Simulation summary

- K2PdTe2 (Cmc21): DFT (LDA) hole mass (harmonic mean over directions) 1.500 m_e
- Cs2TaSBr5 (I4mm): DFT (r2SCAN) (remark: doubtful) hole mass (harmonic mean over directions) 1.538 m_e
- NbOBr2I (C2): rev-vdW-DF2 hole mass (harmonic mean over directions) 2.353 m_e
- Hf2ZrTiO8 (C2/m), +1% biaxial strain in the (001) plane: DFT (r2SCAN) hole mass (harmonic mean over directions) 2.099 m_e, energy relative to the unstrained cell 2.300 meV/atom, mean in-plane stress, positive in tension 3.226 GPa
- CaMgPH (R-3m), -1% biaxial strain in the (0001) plane: DFT (PBEsol) hole mass (harmonic mean over directions) 0.350 m_e, energy relative to the unstrained cell 1.594 meV/atom, mean in-plane stress, positive in tension -1.353 GPa
- CdBe2S2Se (R3m): r2SCAN-L hole mass (harmonic mean over directions) 0.514 m_e
- Ba2SrZr2TiO9 (P-3m1), on the lattice of Ba2SrZr2PbO9: DFT (r2SCAN) (remark: doubtful) hole mass (harmonic mean over directions) 1.324 m_e
- C14H10In2Cl4O4 (P-1): vdW-DF3-opt2 (remark: doubtful) hole mass (harmonic mean over directions) 4.967 m_e
- AgGaTe2 (I-42d), +1% uniaxial strain along [110]: DFT (r2SCAN) hole mass (harmonic mean over directions) 0.167 m_e, energy relative to the unstrained cell 0.438 meV/atom, uniaxial stress, positive in tension 0.476 GPa
- CsLaCdCl6 (P312): hybrid DFT (HSE06) (remark: doubtful) hole mass (harmonic mean over directions) 5.972 m_e
- Sb2SnTeSe4 (P1): DFT (r2SCAN) (remark: doubtful) hole mass (harmonic mean over directions) 0.719 m_e
- CaGaAsO (P63mc): DFT (PBEsol) hole mass (harmonic mean over directions) 0.210 m_e, shear modulus (Hill average) 37.81 GPa, Young's modulus (Hill average) 95.56 GPa, elastic constant C11 142.2 GPa, elastic constant C12 51.38 GPa
- CuC2N3 (Cmcm), -1% uniaxial strain along [001]: HSE06+D3 (remark: doubtful) hole mass (harmonic mean over directions) 1.009 m_e
- CH7P7O4 (Pc), at 4.5 GPa: DFT (LDA) (remark: doubtful) hole mass (harmonic mean over directions) 1.232 m_e
- Al6Se5S (P3m1), +1.5% biaxial strain in the (0001) plane: GLLB-SC hole mass (harmonic mean over directions) 0.679 m_e
- Bi2S2Se (R-3m): r2SCAN+D3(BJ) hole mass (harmonic mean over directions) 0.696 m_e, shear modulus (Hill average) 21.05 GPa, Young's modulus (Hill average) 52.62 GPa, elastic constant C11 90.68 GPa, elastic constant C12 27.92 GPa